| formula | symmetry | case | method | remark | E_form [eV atom⁻¹] | observed |
|---|---|---|---|---|---|---|
| WMo2O6 | C222, no. 21 | - | DFT (PBEsol) | - | -1.5 | - |
| K3Au2Br5 | I4/mmm, no. 139 | - | HSE06 hybrid DFT | doubtful: it includes the strain energy of another functional's geometry | -1.0 | - |
| TiPt | R-3m, no. 166 | - | DFT (PBEsol) | - | -0.6 | - |
| Sc4Pt2PdNi | R-3m, no. 166 | - | BEEF-vdW | doubtful: it includes the strain energy of another functional's geometry | -1.0 | - |
| La3CoGa5 | P-62m | - | DFT (PBEsol) | - | -0.6 | - |
| MnFe3B4 | Pmm2, no. 25 | - | HSE06 hybrid DFT | doubtful: it includes the strain energy of another functional's geometry | -0.1 | - |
| TiBi | P6_3/mmc, no. 194 | started as NiAs type | optB88-vdW | doubtful: it includes the strain energy of another functional's geometry | -0.1 | - |
| W3SnSe8 | P-6m2 | - | rev-vdW-DF2 | - | -0.4 | - |
| AlAs | I4/mmm | - | r2SCAN meta-GGA | - | -0.3 | AlAs (F-43m): formation enthalpy -27.8 kcal/mol (298 K) |
| Co4ZnAl3 | P4/mmm, no. 123 | - | PET-OMat-S (machine-learned potential) | - | -0.5 | - |
| Nb3WC2N2 | P3m1, no. 156 | - | r2SCAN meta-GGA | - | -0.8 | - |
| Cs2PbCrCl6 | Fm-3m, no. 225 | spins ferromagnetic | DFT-LDA | doubtful: it includes the strain energy of another functional's geometry | -1.8 | - |
| C56H62Ge2 | P-1, no. 2 | - | r2SCAN+D3(BJ) | doubtful: it includes the strain energy of another functional's geometry | -0.1 | - |
| CuC4P3 | Ima2 | - | HSE06+D3(BJ) | doubtful: it includes the strain energy of another functional's geometry | 1.0 | - |
| C5H8Cl8Ta2O5 | P2_1/c, no. 14 | - | r2SCAN+D3(BJ) | - | -1.1 | - |
| NbNi2CoAl2 | Pmma, no. 51 | - | DFT (PBEsol) | - | -0.5 | - |
| Fe6GaGe2 | P-62m, no. 189 | - | DFT-LDA | doubtful: it includes the strain energy of another functional's geometry | -0.1 | - |
| RhNiAgIr3 | Amm2, no. 38 | - | BEEF-vdW | - | 0.4 | - |
| Ga6As5Sb | Pm, no. 6 | - | r2SCAN meta-GGA | - | -0.4 | - |
| Co2PtCu4 | P1 | - | BEEF-vdW | doubtful: it includes the strain energy of another functional's geometry | 0.1 | - |
| LaLuAl2O6 | P4/mmm, no. 123 | - | HSE06 hybrid DFT | - | -3.3 | - |
| Heusler MnCo2Sb | - | - | DFT (PBEsol) | - | -0.1 | - |
| K2YBiS4 | P2/m | - | PET-OMAD-S (machine-learned potential) | - | -1.4 | - |
| Cr4IrCoSi2 | P-4m2, no. 115 | - | SevenNet-l3i5 (machine-learned potential) | - | -0.4 | - |